Computed values

[ωB97M-V//ωB97X-D3(BJ)] gaseous W(CO)3(PH3), name: tricarbonyl(phosphine)tungsten (remark: not checked against measurements; far from the other functionals): IP_ad = 7.23 eV
[HSE06 on r²SCAN geometries] In-Ga-Zn oxide (amorphous, 4:1:1 metal atomic ratio), In atom (with a share of the trapped electrons; neighbours O at 2.02, 2.14 and 2.19 Å; nearest metal Ga at 2.77 Å; 2.6 Å from the defect) at interstitial H (charge -1; as a hydroxyl; nearest metals In at 2.6 Å, In at 2.6 Å, Zn at 2.7 Å, In at 2.8 Å and In at 2.8 Å) (remark: such values missed their lab check, which had only other elements; a learned potential made the glass; metals trap two of the electrons, and in HSE06 such forms are almost never as stable as charge +1): indium-115 quadrupolar coupling C_Q = -388 MHz, EFG asymmetry parameter η = 0.63
[r²SCAN with semicore states] amorphous In-Ga oxide (In:Ga = 3:1), Ga atom (bonded to 4 O at 1.80 to 1.91 Å), defect-free, quenched sample 2 (remark: such values missed their lab check; a learned potential made the glass): quadrupole interaction constant C_Q of the ⁷¹Ga nucleus = 14.7 MHz
[DFT (r2SCAN)] C15 ZrMo₂ (Fd3̄m, No. 227) (remark: not checked against measurements): square of the Drude plasma energy, (ħω_p)² = 26.0 eV²
[TASK] near-interface N_O plus H in an a-HfO₂/a-In₃GaZn₂O₈ stack, 6.4 Å into the amorphous In3GaZn2O8 from interface 1 (remark: one site in one model; one charge is only metastable; the glass itself may hold the carrier; the passivant doesn't stay bonded at the defect; the same calculation in HSE06 missed its lab check): defect level (+1/0) above EV of a-In₃GaZn₂O₈ = -0.12 eV
[LAK on r²SCAN geometries] a-In₂O₃, O atom (neighbours In at 2.10 Å (which has 4 O), In at 2.14 Å (6 O), In at 2.17 Å (5 O), In at 2.52 Å (6 O); 2.51 Å from the defect) at an O vacancy holding one H (charge 0; as H on metal; the missing O was bonded to 3 In; nearest metals In at 1.6 Å, In at 2.1 Å, In at 2.4 Å, In at 3.1 Å and In at 3.8 Å) (remark: a learned potential made the glass; this form is never the stable one in HSE06): integrated s spin density within the atom's PAW sphere = 0.007 electrons, α minus β p-electron population in the atom's PAW sphere = 0.060 electrons
[RPBE] N diffusion along the Σ5 (210)[001] symmetric tilt grain boundary in fcc Rh (remark: the same calculation in r2SCAN missed its lab check): activation energy for migration of interstitial N along [001] = 0.57 eV, activation energy for migration of interstitial N along [12̄0] = 0.76 eV
[CCSD(T)//ωB97X-D3(BJ)] the gas-phase ion-pair formation e⁻ + CF3C≡CH → CF3⁺ + C2H⁻ + e⁻, parent molecule: 3,3,3-trifluoropropyne (remark: not checked against measurements): thermochemical onset at 0 K = 11.40 eV